Simulation summary

polar Pca2_1 Hf0.5Zr0.5O2(001) slab between the (110) faces of two tungsten electrodes shorted together, 8 cation planes thick, ordered alloy, bcc W strained to fit the film, abrupt single-domain model, polarization counted from cubic fluorite, with 1/2 H added for each outermost cation at its top interface, at the bottom electrode by PBEsol on r2SCAN+rVV10 geometries (remark: the same calculation in r2SCAN+rVV10 missed its lab check; includes any change in the interface's bonding) -> n-type SBH difference between polarization states (away from minus toward the electrode) -0.44 eV
MFM capacitor at V = 0 (film: Pca21 Hf0.5Zr0.5O2 (001), both electrodes: TiN (111) with Ti termination), 8 cation planes thick, ordered alloy, rock-salt TiN strained to fit the film, abrupt single-domain model, polarization counted from cubic fluorite, with Pt in place of the metal of the electrode's first plane at its top interface, at the top electrode by LDA on r2SCAN+rVV10 geometries (remark: the same calculation in r2SCAN+rVV10 missed its lab check; an electrode reconstructed; includes any change in the interface's bonding) -> n-type SBH difference between polarization states (away from minus toward the electrode) -0.18 eV